1. Li3N-type sodium nitride: DFT-r2SCAN wavelength (dip in reflectance) 530 nm, reflectance (dip in reflectance) 22 %
2. Zn3Cu7 (C2/m): DFT-r2SCAN wavelength (dip in reflectance) 440 nm, reflectance (dip in reflectance) 42 %
3. Mg6RhIr (Pmm2): DFT-r2SCAN wavelength (dip in reflectance) 410 nm, reflectance (dip in reflectance) 50 %
4. ZnPd2Mg8 (Cm): DFT-r2SCAN wavelength (dip in reflectance) 720 nm, reflectance (dip in reflectance) 73 %
5. ZnCaSi (P63/mmc): DFT-r2SCAN wavelength (dip in reflectance) 740 nm, reflectance (dip in reflectance) 46 %
6. Rh4Zr3Y (R-3m): DFT-r2SCAN wavelength (dip in reflectance) 410 nm, reflectance (dip in reflectance) 40 %
7. GaAg2Y3 (P-3m1): DFT-r2SCAN wavelength (dip in reflectance) 410 nm, reflectance (dip in reflectance) 41 %
8. GaCuRhMg (F-43m): DFT-r2SCAN wavelength (dip in reflectance) 440 nm, reflectance (dip in reflectance) 32 %
9. Nb3Ta2 (Fmmm): DFT-r2SCAN wavelength (dip in reflectance) 570 nm, reflectance (dip in reflectance) 47 %
10. MoTaTi (P3m1): DFT-r2SCAN wavelength (dip in reflectance) 480 nm, reflectance (dip in reflectance) 51 %
11. SnPd3Ca2Ge4 (P-4m2): DFT-r2SCAN wavelength (dip in reflectance) 470 nm, reflectance (dip in reflectance) 45 %
12. AuPt4Y2Si3 (P-4m2): DFT-r2SCAN wavelength (dip in reflectance) 470 nm, reflectance (dip in reflectance) 35 %
13. ZrMg3 (Pm-3m): DFT-r2SCAN wavelength (dip in reflectance) 560 nm, reflectance (dip in reflectance) 42 %
14. Sn4Ag4Sr3 (Immm): DFT-r2SCAN wavelength (dip in reflectance) 400 nm, reflectance (dip in reflectance) 36 %
15. Au2Co3Ta2 (R-3m): DFT-r2SCAN wavelength (dip in reflectance) 460 nm, reflectance (dip in reflectance) 49 %
16. La2H5 (I41/amd): DFT-r2SCAN wavelength (dip in reflectance) 580 nm, reflectance (dip in reflectance) 14 %